We ran HSE06 on r2SCAN geometries on an H atom (neighbours Ga at 1.61 Å (which has 3 O), In at 2.06 Å (5 O); nearest O at 2.55 and 2.69 Å) at an O vacancy holding one H (charge +1; as H on metal; the missing O was bonded to 1 In and 2 Ga; nearest metals Ga at 1.8 Å, Ga at 2.2 Å, In at 2.3 Å, In at 3.2 Å and Ga at 3.2 Å) in amorphous In-Ga oxide (In:Ga = 3:1) (remark: such values missed their lab check, which had only other elements; a learned potential made the glass) and found that its quadrupolar coupling C_Q(²H) is 0.066 MHz and its quadrupole asymmetry parameter η is 0.35.
When an O atom (bonded to 1 In and 2 Ga; 2.56 Å from the defect) at an O vacancy holding one H (charge +1; as H on metal; the missing O was bonded to 1 In and 3 Ga; nearest metals Ga at 2.0 Å, In at 2.3 Å, Ga at 2.4 Å, Ga at 2.9 Å and In at 3.6 Å) in amorphous indium gallium oxide with an atomic In:Ga ratio of 1:5 is calculated with LAK on r2SCAN geometries (remark: such values missed their lab check; a learned potential made the glass), the electric quadrupole coupling constant C_Q of the O-17 nucleus is 4.72 MHz.